DFT results

When Zn6SSe3Te2 (space group P3m1) (at 3 GPa) is calculated with PET-OMat-S (machine-learned potential), the volume is 23.7 Å³ per atom.

When ordered InP$_{0.8}$As$_{0.2}$ (space group No. 160) is calculated with PET-MAD-S 1.6 (machine-learned potential), the volume is 26.2 Å³ per atom.

We ran DFT (PBE) on Ba$_{2}$PbSn$_{3}$O$_{9}$ (space group No. 123) (under an applied pressure of 5 GPa) and found that its volume is 13.9 Å³ per atom.

When Sc$_{2}$CaZrO$_{6}$ (space group No. 146) is calculated with SevenNet-l3i5 (machine-learned potential), the volume is 12.9 Å³ per atom.